Simulation summary

compound, space group, functional, remark, formation energy [eV/atom]
orthorhombic WSi3C4, Amm2, LDA, doubtful: it includes the strain energy of another functional's geometry, 0.19
tetragonal Rb2AsOF5, I4mm, HSE06, -, -2.44
orthorhombic GaLiSeS, I2_12_12_1, SevenNet-l3i5 (machine-learned potential), -, -0.97
monoclinic GaRb3P2O8, C2/m, LDA, doubtful: it includes the strain energy of another functional's geometry, -2.51